Simulation summary

Formula; Case; Functional; Remark; Isotropic hyperfine coupling constant of ¹⁷⁷Hf [MHz]; ¹⁷⁷Hf anisotropic hyperfine parameter b (A∥ = a + 2b) [MHz]
monoclinic hafnia; W substitutional on Hf (W_Hf), charge +1, spin 1/2, about C1 symmetry, nucleus: Hf with 7 O at 2.03 to 2.24 Å, 3.3 Å from the atom with the most spin; DFT-HSE06; "hardly checked against measurements for such a metal; the isotropic part lacks core polarization"; 9.71; 0.47